DFT results

| Crystal | Symmetry | Functional | Remark | Result |
|---|---|---|---|---|
| Ag3BrSe | R3m, No. 160 | r2SCAN+rVV10 | - | density 6.57 g/cm³; cohesion energy 2.90 eV per atom; density of states at the Fermi level 0.016 per eV per atom |
| Mo3P2Si | P-6m2, No. 187 | r²SCAN | - | heat of formation -0.57 eV per atom |
| CK2N2 | C2/m, No. 12 | r²SCAN | - | magnetic moment 0.00 Bohr magnetons per atom |
| La4Ir3 | I-43d | a learned potential, quasi-harmonic to first order, on a structure that the potential relaxed and DFT didn't | - | orientationally averaged coefficient of linear thermal expansion α at room temperature from a machine-learned interatomic potential 9.7 ppm/K; mean linear thermal expansion coefficient from 300 to 1000 K predicted by a machine-learning potential 9.8 ppm/K; Grüneisen γ (300 K, ML potential) 1.48; thermal pressure coefficient αK_T at room temperature (MLIP) 2.37 MPa/K; αa(300 K) from a machine-learned interatomic potential 9.7 ppm/K; b-axis CTE at room temperature (ML potential) 9.7 ppm/K |
| BeCN2 | I-4m2, No. 119 | r²SCAN | without LO-TO splitting | highest Γ-point phonon frequency 2151 cm^-1 |
| Al6LuTh2 | P6/mmm, No. 191 | GGA-PBE | - | heat of formation -0.40 eV per atom |
| Al2CO | Pna21, No. 33 | r²SCAN | - | heat of formation -1.43 eV per atom |
| Cl4NaY | P-1, No. 2 | r2SCAN, of the electrons alone, at long wavelengths | - | birefringence 0.059; optical refractive index 1.733 |
| Sc2Ru6C | Fm-3m | r2SCAN+rVV10 | - | volume 13.8 Å^3/atom |
| Mg2Zn | I4/mmm, No. 139 | r²SCAN | - | energy width of the hyperbolic regime 0.00 eV; C* 0.00; CIE 1976 lightness (L*) 95; a* value 0.00; b* 0.00; minimum principal-axis plasma energy ħω_p,min 8.37 eV |
| F2Hf2N | P-3m1, No. 164 | r2SCAN+rVV10, for the best-conducting or the mean polarisation | - | lowest plasmon energy (best-conducting or mean polarization) 5.14 eV |
| NiRhIr8 | P4/m | r²SCAN | - | heat of formation 0.01 eV per atom |